Computed values

When a two-dimensional (2D) nanosheet of InGaSSe (space group P3m1, no. 156) (4-layer slab) is calculated with HSE06@PBE (remark: doubtful), the electron affinity is 5.1 eV.